Computed values

GaNbSc (space group P4/nmm) / r2SCAN+D3(BJ) / D(E) averaged from about 0.2 eV below to about 0.2 eV above EF: 0.463 states/eV per atom
Al3As2Sb (space group Imm2) / DFT-PBEsol / vt (polycrystal): 3.008 km s⁻¹ / Debye characteristic temperature from elastic data: 341.7 K
1T-PtSe2 (space group P-3m1) / r2SCAN+rVV10 / lowest zone-centre optic mode frequency (negative when imaginary): 176.6 1/cm
InRh (space group P213) / PET-OMat-S (machine-learned potential) / formation energy: -0.29 eV atom⁻¹
ZnBa2O2Br2 (space group C2/m) / DFT-r2SCAN / average volume per atom: 25.1 A^3/atom
AlBP2 (space group Pmn21), uniaxial strain ∥ [100]: +1.5% / MGGAC / calculated bandgap energy: 1.33 eV
delta-AuSn (space group P63/mmc) / DFT-PBEsol / D(E) averaged from about 0.2 eV below to about 0.2 eV above EF: 0.328 states/eV per atom / Fermi-surface average of vF: 11.53 10⁵ m/s
FeLa2KO6 (space group R-3) / PBEsol+SOC / highest spin magnetic moment among all atomic sites: 2.316 μ_B / maximum absolute local orbital moment: 0.007 μ_B
Si7Ge9 (space group P3m1), +2.4% uniaxial strain along [0001], other dimensions held / AK13 / calculated lowest direct bandgap: 1.045 eV
MnCo2Ga3 (space group P4/mmm) / rVV10 / net magnetization: 0.39 μB per atom
TiGeO4 (space group Cmmm), uniaxial strain ∥ [001]: +1.5% / DSH / calculated lowest direct bandgap: 3.683 eV
LaIrNi (space group P-6m2) / DFT-PBEsol / formation energy: -0.44 eV atom⁻¹